Calculated properties

Within r²SCAN, Sc4Ge2C in I4/mmm is found to have a real dielectric function ε1(633 nm) of 7.7 and an ε2 at 633 nm of 19.

Within r²SCAN, YZn2Al3 in C2/m is found to have a real dielectric function ε1(633 nm) of -6.9 and an ε2 at 633 nm of 33.

TiGaAl in I4_1/amd was studied in r²SCAN, where its real dielectric function ε1(633 nm) equals 0.73 and its ε2 at 633 nm equals 21.

Within r²SCAN, CaHg2 in P6/mmm is found to have a real dielectric function ε1(633 nm) of -14 and an ε2 at 633 nm of 17.

Within r²SCAN, RhCu8 in I4/mmm is found to have a real dielectric function ε1(633 nm) of -11 and an ε2 at 633 nm of 17.

Within r²SCAN, ZrRuIrGa in F-43m is found to have a real dielectric function ε1(633 nm) of 15 and an ε2 at 633 nm of 28.

Within r²SCAN, Mg4Pd5Sb4 in R3m is found to have a real dielectric function ε1(633 nm) of -0.71 and an ε2 at 633 nm of 2.6.

ZrZnGa in Pnma was studied in r²SCAN, where its real dielectric function ε1(633 nm) equals 7.3 and its ε2 at 633 nm equals 19.